Simulation summary

PBEsol ΔSCF on r2SCAN+rVV10 geometries predicts that a Ta atom (in C8H24N4Ta; bonded to 4 N, and to O of the surface) of the adsorbed product of the step O-H* + Ta(NMe2)5 → O-Ta(NMe2)4* + HNMe2 on hydroxylated anatase TiO2(001) surface (4.7 terminal OH/nm²) (coverage = 0.78/nm2) (remark: not checked against measurements; the real surface's full reconstruction is left out; the product may have lower forms; less sure for a transition metal in a compound) has a core-level Ta 4f7/2 binding-energy shift (relative to Ta bonded to 5 N in gaseous Ta(NMe2)5) of 1.07 eV.
r2SCAN ΔSCF on r2SCAN+rVV10 geometries gives a Ta atom (in Cl4Ta; bonded to 4 Cl, and to N of the surface) of the adsorbed product of the step N-H* + TaCl5 → N-TaCl4* + HCl on NH2/NH-terminated β-Si3N4(0001) with 6.0 NH2 nm⁻² and 6.0 NH nm⁻² (coverage = 0.67/nm2) (remark: not checked against measurements; the product may have lower forms; less sure for a transition metal in a compound) a core-level Ta 4f7/2 binding-energy shift (relative to Ta bonded to 5 Cl in gaseous TaCl5) of -4.48 eV, an initial-state part of the Ta 4f7/2 shift (relative to Ta bonded to 5 Cl in gaseous TaCl5) of -3.42 eV and a final-state (screening) part of the Ta 4f7/2 shift (relative to Ta bonded to 5 Cl in gaseous TaCl5) of -1.06 eV.
r2SCAN ΔSCF on r2SCAN+rVV10 geometries gives a Ta atom (in C6H19N3OTa; bonded to O and 3 N, and to 2 O of the surface) of the adsorbed product of the step O-Ta(NMe2)4* + H2O → O-Ta(NMe2)3(OH)* + HNMe2 (earlier: Ta(NMe2)5 binds at O-H and loses NMe2 as HNMe2) on amorphous InGaZnO4 with a surface OH density of 6.9 nm⁻² (coverage = 0.86/nm2) (remark: not checked against measurements; one small patch, and a learned potential made the glass; the surface is metastable, as it has a lower form; the product may have lower forms; less sure for a transition metal in a compound) a core-level Ta 4f7/2 binding-energy shift (relative to Ta bonded to 5 N in gaseous Ta(NMe2)5) of 0.77 eV, an initial-state part of the Ta 4f7/2 shift (relative to Ta bonded to 5 N in gaseous Ta(NMe2)5) of 1.37 eV and a final-state (screening) part of the Ta 4f7/2 shift (relative to Ta bonded to 5 N in gaseous Ta(NMe2)5) of -0.60 eV.
PBEsol ΔSCF on r2SCAN+rVV10 geometries predicts that a surface Ta atom (bonded to 5 N, and to O of the adsorbate; 0.1 Å below the adsorbate-free surface's top heavy atom; one of 4 alike) beside intact adsorbed RuO4 on structurally distorted (100)-oriented cubic TaN with a bare surface (coverage = 0.65/nm2) (remark: its lab check passed, but had no case like this; the thin slab distorts; the surface is metastable, as it has a lower form; partly dissociated, with a bond stretched by over 18%; may be in another magnetic state; the slab is probably too thin, so it may be 0.4 eV off; a bond of the surface opens) has a core-level Ta 4f7/2 binding-energy shift (relative to the substrate's own line) of 0.30 eV.
r2SCAN ΔSCF on r2SCAN+rVV10 geometries gives a Ta atom (in C12H29N3Ta; bonded to 3 N, and to 2 O of the surface) of the adsorbed product of the step O-H* + Ta(NtBu)(NEt2)3 → O-Ta(NtBu)(NEt2)2* + HNEt2 on amorphous HfO2 with 6.7 OH per nm² (coverage 0.84 per nm²) (remark: not checked against measurements; one small patch, and a learned potential made the glass; the product may have lower forms; less sure for a transition metal in a compound) a core-level Ta 4f7/2 binding-energy shift (relative to Ta bonded to 4 N in gaseous Ta(NtBu)(NEt2)3) of -0.27 eV, an initial-state part of the Ta 4f7/2 shift (relative to Ta bonded to 4 N in gaseous Ta(NtBu)(NEt2)3) of 0.44 eV and a final-state (screening) part of the Ta 4f7/2 shift (relative to Ta bonded to 4 N in gaseous Ta(NtBu)(NEt2)3) of -0.71 eV.
r2SCAN ΔSCF on r2SCAN+rVV10 geometries predicts that a Ta atom (bonded to 5 Cl, and to As of the surface) of intact adsorbed TaCl5 on clean GaAs(110) slab (coverage = 0.74/nm2) (remark: not checked against measurements; less sure, as electrons probably drifted into a level that the hole pulls down; less sure for a transition metal in a compound) has a core-level Ta 4f7/2 binding-energy shift (relative to Ta bonded to 5 Cl in gaseous TaCl5) of -2.72 eV and a final-state (screening) part of the Ta 4f7/2 shift (relative to Ta bonded to 5 Cl in gaseous TaCl5) of -2.62 eV.
HSE06 ΔSCF on r2SCAN+rVV10 geometries gives a Ta atom (bonded to 5 Cl, and to O of the surface) of intact adsorbed TaCl5 on clean MgO(100) slab (coverage = 0.71/nm2) (remark: not checked against measurements; a bond of the surface opens; less sure, as electrons probably drifted into a level that the hole pulls down; less sure for a transition metal in a compound) a core-level Ta 4f7/2 binding-energy shift (relative to Ta bonded to 5 Cl in gaseous TaCl5) of -2.44 eV.